According to r2SCAN meta-GGA, NaNdOsH6 (#216) (spin-unpolarized) has a density of 6.44 g cm⁻³.